Simulation summary

| Compound | Space group | System | Functional | Remark | Result | measured |
|---|---|---|---|---|---|---|
| MgZnTe2 | R-3m | - | PBEsol | - | mean Fermi velocity 4.535 10⁵ m/s | - |
| SnGeN₂ | P6̄m2, no. 187 | constrained to the ZnGeN₂ lattice | LDA | doubtful | mean Fermi velocity 5.026 10⁵ m/s | - |
| ZnSiSb₂ | P4/mmm, no. 123 | constrained to the ZnSiBi₂ lattice | LDA | doubtful | mean Fermi velocity 8.749 10⁵ m/s | - |
| CoAl₃ | Pm3̄m, no. 221 | uniaxially strained by -1.5% along [111] | r2SCAN | doubtful | mean Fermi velocity 5.815 10⁵ m/s | - |
| TaVN₂ | P4/mmm, no. 123 | - | LDA | doubtful | mean Fermi velocity 4.486 10⁵ m/s | - |
| Hg₃Zn | I4/mmm, no. 139 | - | r2SCAN | doubtful | mean Fermi velocity 12.56 10⁵ m/s | - |
| fluorite-type PtSn₂ | Fm3̄m, no. 225 | - | MS2 | doubtful | mean Fermi velocity 8.808 10⁵ m/s | - |
| TlInBi2 | P4/mmm | - | SCAN | doubtful | mean Fermi velocity 6.522 10⁵ m/s | - |
| Ni₃Fe | Fm3̄m, no. 225 | - | PBE | - | mean Fermi velocity 2.457 10⁵ m/s; largest spin moment on one atom 2.850 μB | Fe0.25Ni0.75 (Pm-3m): ordered moment 3.1 μB (single crystal, for Fe, 300 K, atomically ordered, neutron scattering) |
| InSn | P63/mmc | - | PBEsol | doubtful | mean Fermi velocity 10.72 10⁵ m/s; energy relative to the C222 structure 66.65 meV/atom | - |
| Li₂InHg | Fm3̄m, no. 225 | pressure: 2 GPa | WC | doubtful | mean Fermi velocity 12.96 10⁵ m/s | - |
| simple cubic Sn | - | - | PBEsol | doubtful | mean Fermi velocity 13.42 10⁵ m/s | - |
| ZrHfN₂ | P6̄m2, no. 187 | - | TPSS | doubtful | mean Fermi velocity 4.741 10⁵ m/s | - |
| In₂NP | P6̄m2, no. 187 | - | rev-vdW-DF2 | - | mean Fermi velocity 2.265 10⁵ m/s | - |
| CuInClBr | Amm2 | - | rev-vdW-DF2 | - | mean Fermi velocity 2.772 10⁵ m/s | - |
| δ-WN | P6̄m2, no. 187 | - | r2SCAN | - | mean Fermi velocity 7.230 10⁵ m/s | - |
| YGaN₂ | P4/mmm, no. 123 | - | BLYP | - | mean Fermi velocity 3.302 10⁵ m/s | - |
| LiVOS | P3m1, no. 156 | - | PBE | - | mean Fermi velocity 2.455 10⁵ m/s | - |
| CsCl-type RhMg | Pm3̄m, no. 221 | - | r2SCAN | doubtful | mean Fermi velocity 7.442 10⁵ m/s | - |
| Eu₂STe | R3̄m, no. 166 | - | SCAN | - | mean Fermi velocity 1.640 10⁵ m/s; largest spin moment on one atom 6.632 μB | - |
| Hg | P6/mmm, no. 191 | uniaxially strained by +1.6% along [0001] | WC | - | mean Fermi velocity 10.01 10⁵ m/s | - |
| InGaNSb | R3m, no. 160 | under biaxial strain of -1% in the (0001) plane | r²SCAN+D3(BJ) | doubtful | mean Fermi velocity 5.214 10⁵ m/s | - |
| hexagonal close-packed Pt | - | - | PBEsol | - | mean Fermi velocity 3.653 10⁵ m/s | - |
| Mg₂Pb | P3̄m1, no. 164 | - | LAK | doubtful | mean Fermi velocity 10.15 10⁵ m/s | - |
| CaPt2Cd | Fm-3m | - | PBEsol | - | mean Fermi velocity 6.570 10⁵ m/s | - |
| BiSe | P6₃mc, no. 186 | - | vdW-DF-C09 | doubtful | mean Fermi velocity 4.300 10⁵ m/s | - |
| HgInO₂ | P4mm, no. 99 | constrained to the AuInO₂ lattice | PBE+D3 | doubtful | mean Fermi velocity 4.740 10⁵ m/s | - |
| InGaBi₂ | P4̄m2, no. 115 | - | PBE | - | mean Fermi velocity 6.347 10⁵ m/s | - |
| Heusler MnFe2Al | Fm-3m | - | PBEsol | not the ground state | mean Fermi velocity 1.185 10⁵ m/s; largest spin moment on one atom 2.191 μB | - |
| LiInTe₂ | R3̄m, no. 166 | - | PBE | - | mean Fermi velocity 3.726 10⁵ m/s | - |
| BaAu₂ | P6/mmm, no. 191 | - | PBEsol | - | mean Fermi velocity 6.768 10⁵ m/s | - |
| hexagonal close-packed Y | - | - | PBEsol | - | mean Fermi velocity 2.645 10⁵ m/s | - |